Simulation summary

Within r2SCAN+rVV10, the reaction TiCl4 → TiCl3* + Cl* (dissociative adsorption) on bare anatase TiO2(101) (1.16 nm² cell) is found to have a TS bond length of the new Ti-O bond of 1.79 Å, a TS bond length of the new Cl-Ti bond of 2.32 Å and a saddle-point distance R(Ti···Cl) of the bond broken in the reaction of 3.13 Å.